Calculated properties

Within r2SCAN, the (100) surface of Ca6Au5 (Immm) is found to have a workfunction of 2.89 eV.
Within r2SCAN+rVV10, a (102) slab of Bi$_{4}$Pb$_{3}$Pd$_{3}$ (#69) is found to have a workfunction of 4.11 eV.